Relaxed structures from a DFT study of these cases:
- C on Si's site with added H near the interface of SiO2 on the polar faces of 4H-SiC
- C on Si's site near the interface of SiO2 on the polar faces of 4H-SiC

They can include metastable forms and reference structures, such as a clean host or a free molecule. Learned potentials proposed many of the starting structures, and made any amorphous part.

A periodic cell (C92H9O63Si119, net moment 1 μB), relaxed in r2SCAN:
283
Lattice="11.0972 0 0 -0.4268 11.089 0 -0.8096 0.6209 25.9901" pbc="T T T"
C 4.059 4.633 0.512
C 4.932 1.63 0.649
C 3.168 7.624 0.638
C 7.961 1.035 0.74
C 0.969 5.298 0.743
C 6.16 6.86 0.711
C 8.272 9.021 0.693
C 10.851 0.107 0.758
C 1.884 2.378 0.766
C 10.014 3.044 0.792
C 7.033 3.885 0.78
C 9.183 6.063 0.825
C 0.188 8.278 0.791
C 5.31 9.813 0.794
C 2.319 10.555 0.761
Si 3.625 2.894 1.238
Si 2.752 5.851 1.179
Si 6.597 2.17 1.349
Si 5.739 5.126 1.299
Si 4.877 8.083 1.34
Si 9.982 9.485 1.345
Si 7.043 10.316 1.284
Si 1.46 0.653 1.382
Si 0.604 3.573 1.394
Si 8.738 4.311 1.396
Si 7.857 7.321 1.364
Si 1.89 8.818 1.354
Si 4.036 11.038 1.365
Si 9.632 1.355 1.5
Si -0.229 6.586 1.45
C 2.748 5.841 3.132
C 6.594 2.146 3.236
C 3.62 2.894 3.168
C 5.731 5.109 3.201
C 4.874 8.071 3.224
C 1.889 8.809 3.25
C 9.993 9.489 3.204
C 7.053 10.305 3.212
C 4.042 11.031 3.245
C 1.481 0.661 3.261
C 9.592 1.382 3.334
C 0.615 3.605 3.272
C 8.735 4.351 3.268
C -0.229 6.577 3.31
C 7.881 7.321 3.255
Si 5.311 3.382 3.843
Si 2.338 4.122 3.824
Si 4.448 6.339 3.826
Si 6.589 8.57 3.844
Si 6.184 0.42 3.862
Si 3.188 1.169 3.856
Si 0.207 1.879 3.929
Si 8.298 2.623 3.89
Si 10.443 4.846 3.896
Si 7.444 5.594 3.858
Si 1.494 7.072 3.858
Si 9.588 7.834 3.919
Si 3.594 9.307 3.866
Si 0.559 10.027 3.9
Si 8.781 10.721 3.924
H 10.455 11.096 4.747
C 5.318 3.375 5.745
C 2.345 4.125 5.737
C 7.467 5.61 5.749
C 4.455 6.341 5.73
C 6.575 8.561 5.742
C 6.203 0.402 5.755
C 3.174 1.147 5.762
C 0.205 1.919 5.81
C 8.31 2.602 5.772
C 10.435 4.886 5.774
C 1.496 7.069 5.753
C 9.628 7.997 5.84
C 3.571 9.309 5.762
C 0.428 9.973 5.864
C 8.866 10.614 5.861
Si 1.451 0.654 6.427
Si 9.603 1.36 6.405
Si 6.594 2.129 6.38
Si 3.608 2.884 6.388
Si 0.639 3.654 6.387
Si 8.736 4.353 6.375
Si 5.739 5.117 6.362
Si 2.765 5.842 6.385
Si -0.221 6.631 6.381
Si 7.886 7.366 6.372
Si 4.866 8.067 6.373
Si 1.864 8.791 6.401
C 10.004 9.525 6.423
Si 7.052 10.249 6.406
Si 4.046 11.017 6.392
C 10.009 9.532 8.084
C 5.729 5.112 8.245
C -0.212 6.583 8.249
C 7.859 7.332 8.239
C 1.483 0.675 8.3
C 9.577 1.395 8.265
C 6.582 2.127 8.262
C 3.614 2.885 8.286
C 0.645 3.635 8.264
C 8.732 4.355 8.251
C 2.76 5.842 8.282
C 4.882 8.065 8.267
C 1.908 8.798 8.282
C 7.013 10.28 8.289
C 4.038 11.021 8.287
Si 6.993 3.858 8.841
Si 9.162 6.114 8.825
Si 7.874 0.918 8.917
Si 4.884 1.652 8.941
Si 1.909 2.407 8.928
Si 10.042 3.109 8.855
Si 4.035 4.609 8.919
Si 1.054 5.352 8.915
Si 6.162 6.833 8.889
Si 3.187 7.565 8.919
Si 0.184 8.314 8.855
Si 8.312 9.05 8.858
Si 5.309 9.783 8.923
Si 2.334 10.524 8.916
Si -0.668 11.249 8.862
C 10.052 3.096 10.714
C 6.984 3.85 10.691
C 9.16 6.118 10.673
C 7.876 0.925 10.824
C 1.906 2.413 10.832
C 4.037 4.611 10.827
C 1.051 5.348 10.822
C 6.165 6.833 10.786
C 3.19 7.57 10.824
C 0.182 8.309 10.76
C 8.31 9.051 10.767
C 5.311 9.784 10.826
C 2.33 10.527 10.801
C -0.67 11.26 10.769
C 4.88 1.652 10.87
Si 8.732 4.355 11.107
Si 1.469 0.673 11.4
Si 9.588 1.421 11.442
Si 5.771 5.095 11.395
Si -0.261 6.57 11.389
Si 7.884 7.305 11.38
Si 1.89 8.803 11.41
Si 10.013 9.545 11.392
Si 7.026 10.279 11.431
Si 6.605 2.166 11.455
Si 3.6 2.903 11.504
Si 0.603 3.626 11.461
Si 2.763 5.846 11.46
Si 4.9 8.062 11.467
Si 4.023 10.999 11.482
C 8.738 4.342 12.83
C 1.472 0.678 13.26
C 5.814 5.083 13.276
C -0.287 6.541 13.294
C 7.9 7.277 13.28
C 1.872 8.798 13.288
C 10.014 9.561 13.262
C 7.022 10.279 13.323
C 9.585 1.452 13.426
C 6.619 2.178 13.388
C 0.564 3.629 13.415
C 2.781 5.861 13.367
C 4.917 8.056 13.41
C 4.018 10.981 13.403
C 3.582 2.922 13.467
Si 7.635 5.443 13.803
Si 9.594 7.82 13.849
Si 8.356 2.881 13.886
Si 10.195 4.799 13.855
Si 4.552 6.301 13.931
Si 1.417 7.076 13.899
Si 0.614 10.047 13.886
Si 8.728 10.779 13.93
Si 6.169 0.427 13.966
Si 3.16 1.147 13.963
Si 0.224 1.875 13.994
Si 5.347 3.414 13.97
Si 6.661 8.529 13.965
Si 3.552 9.216 14.033
Si 2.245 4.197 14.051
C 8.72 4.414 15.155
H 1.252 7.15 15.346
O 9.537 7.952 15.481
O 0.666 10.214 15.533
O 6.06 0.43 15.584
O 2.952 1.026 15.594
O 5.51 3.625 15.603
O 4.789 6.165 15.562
O 6.987 8.568 15.6
O 8.733 10.524 15.564
O 0.425 1.661 15.656
O 1.991 4.479 15.669
O 3.318 8.941 15.651
Si 8.485 9.013 16.135
Si 1.526 0.546 16.225
H 8.701 4.455 16.241
Si 5.184 4.915 16.529
Si 6.216 0.75 17.146
H 10.391 1.751 17.091
Si 2.396 5.131 17.107
O 2.439 6.748 17.1
Si 3.073 8.245 17.113
O 7.441 1.789 17.317
O 3.878 4.568 17.418
O 4.876 1.458 17.741
O 6.275 5.284 17.658
O 8.754 8.963 17.703
O 4.537 8.182 17.784
O 1.22 11.505 17.826
O 6.074 10.409 17.87
O 10.008 1.527 17.951
O 2.083 9.105 18.066
O 1.499 4.581 18.337
Si 8.6 2.155 18.384
O 8.723 3.777 18.515
Si 5.574 9.067 18.637
O 8.95 6.485 18.698
Si 8.389 7.991 18.939
Si 1.474 10.327 18.94
O 6.777 8.066 19.042
Si 4.554 2.216 19.143
O 2.992 2.602 19.287
Si 5.883 5.039 19.254
O 5.491 3.482 19.41
Si 8.703 5.08 19.483
Si 1.881 3.704 19.662
H 4.831 5.932 19.728
O 0.06 10.021 19.651
O 8.154 1.455 19.776
O 4.848 9.549 19.984
O 7.229 5.233 20.136
O 0.525 2.997 20.202
O 2.503 10.671 20.166
O 4.973 1.159 20.285
O 9.043 8.593 20.275
O 9.802 4.872 20.643
Si 4.056 10.764 20.67
Si 10.087 9.696 20.819
O 2.431 4.654 20.886
Si 8.662 1.17 21.278
Si -0.52 3.605 21.297
O 9.248 10.991 21.311
O 9.515 2.48 21.729
O 1.048 6.703 21.76
O -0.235 9.029 22.077
O 7.343 0.935 22.21
Si 1.648 5.252 22.183
O 4.511 10.673 22.223
O 0.405 4.222 22.501
Si 0.192 7.643 22.765
Si 5.616 11.525 23.067
O 9.964 6.801 23.214
O 2.528 5.515 23.517
O 5.218 1.572 23.835
O 8.833 4.464 24.112
O 1.141 7.921 24.053
O 4.101 3.7 24.229
O 9.769 2.036 24.317
O 5.08 5.987 24.322
O 3.934 8.177 24.283
O 6.674 8.242 24.278
O 2.391 10.115 24.34
O 8.703 10.38 24.332
O 6.153 10.648 24.3
O 0 11.233 24.334
O 2.618 1.582 24.372
Si 9.588 5.883 24.485
Si 3.675 5.177 24.615
Si 4.072 2.204 24.755
Si 5.322 7.51 24.831
Si 2.44 8.561 24.777
Si 7.31 9.669 24.832
Si 1.498 11.316 24.908
Si 9.632 11.628 24.885
Si 8.801 3.121 25.053
O 7.451 2.133 25.33
O -0.097 5.674 25.301
O 8.543 6.767 25.366
H 0.989 3.012 25.661
H 6.256 4.496 25.676
H -0.619 8.831 25.687
H 4.479 10.446 25.691

A periodic cell (C92H9O63Si119, net moment 1 μB), relaxed in r2SCAN:
283
Lattice="11.0972 0 0 -0.4268 11.089 0 -0.8096 0.6209 25.9901" pbc="T T T"
C 4.054 4.62 0.507
C 4.929 1.621 0.649
C 3.164 7.612 0.628
C 7.959 1.024 0.744
C 0.966 5.287 0.737
C 6.152 6.85 0.703
C 8.263 9.009 0.689
C 10.847 0.095 0.764
C 1.879 2.357 0.784
C 10.01 3.031 0.797
C 7.029 3.875 0.779
C 9.177 6.051 0.821
C 0.178 8.268 0.79
C 5.303 9.803 0.788
C 2.312 10.545 0.768
Si 3.622 2.883 1.239
Si 2.749 5.84 1.171
Si 5.734 5.115 1.295
Si 4.871 8.073 1.334
Si 1.885 8.801 1.344
Si 9.97 9.476 1.347
Si 7.035 10.305 1.279
Si 1.451 0.633 1.406
Si 6.593 2.16 1.35
Si 0.601 3.564 1.393
Si 8.733 4.3 1.395
Si -0.234 6.574 1.445
Si 7.848 7.308 1.357
Si 4.032 11.029 1.363
Si 9.63 1.342 1.507
C 2.747 5.832 3.121
C 6.594 2.136 3.237
C 3.618 2.884 3.165
C 5.725 5.101 3.196
C 7.87 7.308 3.245
C 4.865 8.064 3.219
C 1.885 8.787 3.237
C 9.976 9.491 3.209
C 7.042 10.295 3.205
C 4.036 11.022 3.242
C 1.457 0.627 3.308
C 9.604 1.357 3.348
C 0.617 3.599 3.269
C 8.733 4.337 3.268
C -0.236 6.568 3.303
Si 5.312 3.376 3.847
Si 2.342 4.119 3.82
Si 4.444 6.332 3.824
Si 6.579 8.558 3.841
Si 6.178 0.413 3.862
Si 3.187 1.162 3.856
Si 0.211 1.885 3.929
Si 8.301 2.608 3.894
Si 10.439 4.839 3.898
Si 7.438 5.581 3.856
Si 1.492 7.051 3.855
Si 9.57 7.817 3.91
Si 3.586 9.299 3.864
Si 0.552 9.962 3.878
Si 8.75 10.703 3.92
C 3.265 1.189 5.742
C 5.341 3.392 5.747
C 2.357 4.141 5.724
C 7.466 5.599 5.746
C 4.456 6.343 5.729
C 1.493 7.043 5.749
C 6.566 8.557 5.739
C 6.208 0.396 5.754
C 0.181 1.955 5.789
C 8.321 2.584 5.773
C 10.43 4.89 5.772
C 9.586 7.954 5.831
C 3.55 9.312 5.759
C 0.325 9.748 5.782
C 8.87 10.59 5.833
H 0.508 10.761 6.144
Si 9.617 1.331 6.394
Si 6.6 2.128 6.38
Si 3.632 2.926 6.407
Si 0.65 3.679 6.4
Si 8.738 4.343 6.375
Si 5.746 5.123 6.364
Si 2.77 5.841 6.385
Si -0.233 6.619 6.378
Si 7.865 7.345 6.37
Si 4.858 8.07 6.373
Si 1.847 8.755 6.402
C 9.963 9.445 6.377
Si 7.062 10.245 6.4
Si 4.057 11.013 6.395
Si 1.657 1.26 6.622
C 10.007 9.52 8.063
C 8.733 4.355 8.249
C 5.736 5.122 8.246
C -0.213 6.588 8.246
C 7.858 7.331 8.237
C 9.589 1.393 8.255
C 6.592 2.128 8.261
C 3.645 2.907 8.309
C 0.64 3.66 8.278
C 2.764 5.848 8.285
C 4.883 8.071 8.266
C 1.905 8.803 8.278
C 7.018 10.28 8.283
C 4.043 11.028 8.287
C 1.497 0.691 8.355
Si 6.996 3.862 8.841
Si 9.163 6.115 8.824
Si -0.662 11.243 8.846
Si 7.884 0.918 8.912
Si 1.927 2.447 8.942
Si 10.045 3.113 8.856
Si 4.049 4.625 8.933
Si 1.053 5.367 8.922
Si 6.164 6.84 8.891
Si 3.188 7.573 8.92
Si 0.182 8.318 8.852
Si 8.315 9.05 8.853
Si 5.315 9.788 8.922
Si 2.343 10.526 8.916
Si 4.897 1.662 8.95
C 10.057 3.099 10.716
C 6.987 3.856 10.693
C 9.164 6.122 10.672
C 7.882 0.93 10.82
C 1.915 2.434 10.849
C 4.044 4.625 10.838
C 1.055 5.36 10.829
C 6.169 6.841 10.787
C 3.193 7.579 10.825
C 0.184 8.316 10.758
C 8.315 9.056 10.764
C 5.316 9.791 10.825
C 2.337 10.533 10.801
C -0.664 11.264 10.759
C 4.885 1.658 10.877
Si 8.736 4.359 11.107
Si 1.475 0.685 11.395
Si 9.595 1.424 11.439
Si 5.777 5.104 11.401
Si -0.258 6.578 11.39
Si 7.889 7.311 11.379
Si 1.892 8.811 11.41
Si 10.017 9.552 11.388
Si 7.031 10.285 11.429
Si 6.611 2.171 11.457
Si 3.608 2.914 11.514
Si 0.607 3.637 11.468
Si 2.767 5.857 11.467
Si 4.903 8.069 11.468
Si 4.028 11.005 11.484
C 8.743 4.348 12.832
C 1.476 0.685 13.258
C 5.82 5.09 13.282
C -0.284 6.549 13.295
C 7.904 7.284 13.28
C 1.875 8.804 13.288
C 10.018 9.568 13.259
C 7.026 10.285 13.322
C 9.59 1.457 13.424
C 6.625 2.183 13.391
C 0.566 3.638 13.42
C 2.785 5.869 13.374
C 4.92 8.063 13.411
C 4.022 10.986 13.405
C 3.589 2.93 13.476
Si 7.641 5.45 13.804
Si 9.598 7.827 13.848
Si 8.362 2.887 13.886
Si 10.199 4.806 13.858
Si 4.556 6.307 13.935
Si 1.419 7.084 13.902
Si 0.617 10.054 13.883
Si 8.732 10.786 13.929
Si 6.173 0.433 13.966
Si 3.164 1.153 13.964
Si 0.228 1.882 13.993
Si 5.354 3.42 13.975
Si 6.665 8.536 13.964
Si 3.554 9.222 14.034
Si 2.249 4.203 14.055
C 8.725 4.421 15.156
H 1.251 7.161 15.348
O 9.54 7.959 15.48
O 0.667 10.218 15.531
O 6.062 0.434 15.583
O 2.954 1.029 15.596
O 5.519 3.632 15.608
O 4.793 6.172 15.566
O 6.989 8.574 15.599
O 8.736 10.53 15.563
O 0.427 1.665 15.656
O 1.993 4.483 15.673
O 3.318 8.944 15.651
Si 8.488 9.019 16.134
Si 1.528 0.549 16.224
H 8.706 4.463 16.242
Si 5.188 4.921 16.533
Si 6.218 0.753 17.145
H 10.395 1.756 17.098
Si 2.398 5.135 17.11
O 2.438 6.751 17.102
Si 3.073 8.249 17.113
O 7.444 1.789 17.316
O 3.881 4.574 17.421
O 4.88 1.463 17.742
O 6.276 5.29 17.664
O 8.755 8.966 17.702
O 4.537 8.184 17.784
O 1.218 11.508 17.826
O 6.074 10.412 17.869
O 10.01 1.532 17.957
O 2.083 9.109 18.065
O 1.5 4.584 18.338
Si 8.6 2.157 18.386
O 8.72 3.779 18.518
Si 5.574 9.07 18.635
O 8.95 6.486 18.698
Si 8.388 7.992 18.936
Si 1.472 10.33 18.939
O 6.776 8.068 19.04
Si 4.556 2.219 19.144
O 2.992 2.603 19.286
Si 5.883 5.043 19.26
O 5.489 3.487 19.416
Si 8.702 5.082 19.485
Si 1.88 3.703 19.661
H 4.831 5.937 19.735
O 0.06 10.022 19.652
O 8.152 1.455 19.777
O 4.848 9.552 19.983
O 7.229 5.237 20.141
O 0.525 2.995 20.201
O 2.502 10.675 20.164
O 4.973 1.162 20.286
O 9.041 8.594 20.273
O 9.802 4.872 20.643
Si 4.054 10.767 20.668
Si 10.085 9.696 20.818
O 2.43 4.651 20.887
Si 8.66 1.169 21.279
Si -0.521 3.603 21.296
O 9.247 10.99 21.313
O 9.513 2.479 21.73
O 1.044 6.699 21.758
O -0.241 9.025 22.077
O 7.341 0.933 22.211
Si 1.645 5.249 22.182
O 4.507 10.672 22.221
O 0.403 4.219 22.501
Si 0.185 7.637 22.761
Si 5.614 11.52 23.066
O 9.959 6.793 23.211
O 2.523 5.512 23.516
O 5.216 1.565 23.84
O 1.134 7.918 24.05
O 8.829 4.451 24.114
O 4.093 3.69 24.223
O 9.768 2.026 24.321
O 5.075 5.977 24.317
O 3.93 8.169 24.273
O 6.67 8.232 24.273
O 2.389 10.11 24.346
O 8.7 10.371 24.335
O 6.15 10.639 24.296
O -0.004 11.222 24.337
O 2.612 1.574 24.376
Si 9.584 5.872 24.48
Si 3.67 5.167 24.612
Si 4.067 2.196 24.756
Si 5.316 7.501 24.823
Si 2.437 8.552 24.77
Si 7.305 9.659 24.829
Si 1.493 11.309 24.914
Si 9.629 11.617 24.889
Si 8.799 3.11 25.056
O 7.45 2.12 25.335
O -0.101 5.661 25.295
O 8.539 6.756 25.362
H 0.981 2.97 25.679
H 6.253 4.484 25.674
H -0.638 8.826 25.686
H 4.471 10.438 25.685

A periodic cell (C92H9O63Si119, charge -2, net moment 1 μB), relaxed in r2SCAN:
283
Lattice="11.0972 0 0 -0.4268 11.089 0 -0.8096 0.6209 25.9901" pbc="T T T"
C 4.08 4.646 0.498
C 4.954 1.642 0.641
C 3.192 7.633 0.614
C 1.908 2.401 0.746
C 0.987 5.313 0.747
C 6.185 6.868 0.701
C 8.301 9.036 0.71
C 2.34 10.572 0.749
C 10.872 0.118 0.764
C 7.981 1.047 0.753
C 10.029 3.056 0.796
C 7.052 3.896 0.78
C 9.2 6.073 0.83
C 0.202 8.296 0.805
C 5.331 9.823 0.789
Si 3.649 2.91 1.235
Si 2.775 5.864 1.178
Si 5.757 5.136 1.304
Si 4.901 8.089 1.336
Si 1.918 8.825 1.333
Si 7.06 10.323 1.306
Si 1.481 0.682 1.372
Si 6.613 2.183 1.36
Si 0.622 3.584 1.397
Si 8.753 4.322 1.404
Si 7.878 7.332 1.378
Si 10.008 9.508 1.395
Si 4.058 11.051 1.362
Si 9.657 1.362 1.52
Si -0.215 6.602 1.463
C 2.765 5.851 3.123
C 1.501 0.691 3.238
C 6.612 2.152 3.238
C 3.64 2.912 3.158
C 5.748 5.121 3.197
C 4.895 8.073 3.208
C 1.939 8.808 3.207
C 7.069 10.305 3.216
C 4.062 11.043 3.235
C 0.629 3.621 3.267
C 8.75 4.356 3.272
C -0.22 6.598 3.317
C 7.905 7.332 3.257
C 10.046 9.537 3.274
C 9.617 1.372 3.356
Si 3.212 1.19 3.85
Si 5.332 3.393 3.841
Si 2.351 4.134 3.822
Si 4.462 6.346 3.822
Si 6.601 8.569 3.848
Si 6.203 0.424 3.878
Si 0.228 1.899 3.917
Si 8.317 2.62 3.903
Si 10.456 4.862 3.902
Si 7.458 5.604 3.876
Si 1.511 7.084 3.855
Si 3.634 9.31 3.859
Si 0.679 10.048 3.857
Si 9.6 7.858 3.957
Si 8.769 10.72 3.965
C 3.225 1.196 5.75
C 5.333 3.382 5.742
C 2.349 4.13 5.732
C 4.456 6.336 5.727
C 1.502 7.09 5.748
C 6.571 8.544 5.731
C 3.647 9.3 5.75
C 0.804 10.089 5.706
C 6.192 0.402 5.762
C 0.217 1.902 5.792
C 8.324 2.592 5.777
C 10.438 4.892 5.775
C 7.451 5.596 5.758
C 9.556 7.945 5.861
C 8.78 10.621 5.862
H -0.182 9.803 6.074
Si 1.53 0.697 6.384
Si 9.609 1.322 6.392
Si 6.601 2.119 6.376
Si 3.632 2.903 6.379
Si 0.636 3.645 6.377
Si 8.73 4.354 6.372
Si 5.743 5.112 6.359
Si 2.761 5.849 6.377
Si -0.233 6.654 6.38
Si 7.869 7.375 6.403
Si 4.894 8.058 6.368
Si 1.956 8.809 6.372
Si 7.053 10.22 6.428
Si 4.062 11.027 6.379
C 9.265 9.316 6.682
C 9.93 9.509 8.141
C 5.712 5.103 8.248
C -0.227 6.582 8.249
C 1.473 0.671 8.272
C 9.568 1.383 8.258
C 6.574 2.125 8.262
C 3.606 2.884 8.283
C 0.634 3.631 8.257
C 8.724 4.346 8.252
C 2.749 5.839 8.278
C 7.828 7.293 8.269
C 4.872 8.057 8.27
C 1.899 8.797 8.262
C 6.974 10.283 8.308
C 4.022 11.019 8.282
Si 10.029 3.097 8.845
Si 6.984 3.854 8.838
Si 9.143 6.105 8.831
Si 0.156 8.325 8.831
Si 8.266 9.031 8.83
Si -0.686 11.222 8.836
Si 7.859 0.906 8.913
Si 4.874 1.647 8.932
Si 1.897 2.397 8.911
Si 4.022 4.605 8.913
Si 1.039 5.351 8.903
Si 6.144 6.818 8.898
Si 3.171 7.565 8.907
Si 5.288 9.781 8.923
Si 2.316 10.522 8.897
C 10.035 3.092 10.711
C 6.971 3.846 10.695
C 9.144 6.111 10.683
C 0.163 8.306 10.748
C 7.862 0.918 10.828
C 1.891 2.404 10.821
C 4.02 4.605 10.825
C 1.035 5.341 10.818
C 6.14 6.821 10.797
C 3.169 7.565 10.82
C 8.264 9.037 10.782
C 5.285 9.777 10.831
C 2.31 10.522 10.793
C -0.687 11.249 10.754
C 4.865 1.644 10.864
Si 8.718 4.349 11.112
Si 1.445 0.664 11.386
Si 9.58 1.413 11.43
Si 6.59 2.16 11.449
Si 5.753 5.084 11.396
Si 2.745 5.839 11.448
Si -0.279 6.568 11.379
Si 7.863 7.302 11.383
Si 1.865 8.799 11.395
Si 9.977 9.532 11.37
Si 7.005 10.266 11.43
Si 3.585 2.894 11.489
Si 0.586 3.615 11.45
Si 4.879 8.054 11.462
Si 4.002 10.993 11.47
C 8.721 4.33 12.841
C 1.456 0.667 13.255
C 5.796 5.071 13.282
C -0.302 6.534 13.29
C 7.881 7.264 13.29
C 1.854 8.789 13.283
C 9.995 9.554 13.255
C 7 10.274 13.332
C 9.571 1.443 13.42
C 6.601 2.169 13.387
C 0.549 3.62 13.411
C 2.764 5.852 13.363
C 4.898 8.047 13.414
C 4 10.973 13.401
C 3.563 2.912 13.461
Si 7.618 5.434 13.814
Si 9.577 7.811 13.836
Si 3.142 1.139 13.95
Si 8.342 2.864 13.895
Si 10.183 4.792 13.86
Si 4.534 6.291 13.923
Si 1.398 7.066 13.889
Si 0.594 10.037 13.872
Si 8.711 10.774 13.921
Si 6.152 0.421 13.96
Si 0.206 1.866 13.976
Si 5.329 3.402 13.957
Si 2.23 4.186 14.037
Si 6.644 8.52 13.963
Si 3.534 9.21 14.02
C 8.709 4.4 15.164
H 1.242 7.14 15.339
O 9.527 7.946 15.476
O 0.653 10.202 15.529
O 6.036 0.428 15.585
O 2.939 1.02 15.589
O 5.481 3.608 15.602
O 4.759 6.155 15.564
O 6.972 8.564 15.606
O 8.722 10.52 15.563
O 0.408 1.649 15.651
O 1.998 4.462 15.669
O 3.304 8.94 15.65
Si 8.475 9.007 16.121
Si 1.512 0.537 16.208
H 8.694 4.443 16.251
Si 5.17 4.903 16.516
Si 6.199 0.749 17.139
H 10.367 1.728 17.051
Si 2.393 5.124 17.097
O 2.43 6.742 17.108
Si 3.067 8.239 17.102
O 7.419 1.791 17.329
O 3.874 4.569 17.432
O 6.267 5.271 17.648
O 4.86 1.454 17.743
O 8.746 8.959 17.695
O 4.531 8.176 17.781
O 1.214 11.496 17.816
O 9.998 1.533 17.927
O 6.061 10.413 17.875
O 2.086 9.097 18.071
O 1.492 4.578 18.331
Si 8.594 2.152 18.377
O 8.716 3.773 18.527
Si 5.564 9.066 18.63
O 8.941 6.484 18.704
Si 8.382 7.993 18.931
Si 1.474 10.325 18.931
O 6.769 8.068 19.042
Si 4.542 2.212 19.143
Si 5.87 5.035 19.241
O 2.979 2.595 19.29
O 5.476 3.48 19.416
Si 8.691 5.078 19.487
O 0.061 10.016 19.644
Si 1.873 3.705 19.656
H 4.824 5.933 19.716
O 8.167 1.448 19.773
O 4.837 9.543 19.98
O 7.212 5.231 20.13
O 0.514 3.004 20.196
O 2.501 10.672 20.162
O 4.967 1.158 20.285
O 9.039 8.596 20.266
O 9.787 4.874 20.651
Si 4.054 10.762 20.673
Si 10.091 9.691 20.814
O 2.431 4.651 20.878
Si 8.668 1.166 21.279
Si -0.524 3.61 21.302
O 9.259 10.989 21.306
O 9.517 2.479 21.727
O 1.052 6.696 21.751
O -0.228 9.021 22.064
O 7.346 0.928 22.197
Si 1.658 5.25 22.183
O 4.525 10.668 22.22
O 0.412 4.221 22.495
Si 0.206 7.64 22.766
Si 5.626 11.523 23.075
O 9.977 6.804 23.214
O 2.547 5.511 23.504
O 5.227 1.58 23.819
O 1.175 7.928 24.03
O 8.86 4.467 24.107
O 4.129 3.711 24.214
O 9.778 2.042 24.32
O 5.093 6.006 24.3
O 3.963 8.201 24.265
O 6.696 8.261 24.277
O 2.399 10.128 24.318
O 8.719 10.393 24.328
O 6.175 10.657 24.303
O 0.015 11.252 24.329
O 2.638 1.595 24.353
Si 9.601 5.889 24.495
Si 3.698 5.185 24.617
Si 4.09 2.217 24.758
Si 5.344 7.524 24.832
Si 2.467 8.576 24.769
Si 7.334 9.682 24.853
Si 1.517 11.332 24.906
Si 9.649 11.637 24.9
Si 8.814 3.129 25.067
O 7.463 2.146 25.333
O -0.08 5.698 25.297
O 8.551 6.772 25.364
H 1.015 3.05 25.642
H 6.279 4.503 25.676
H -0.643 8.861 25.701
H 4.502 10.461 25.687
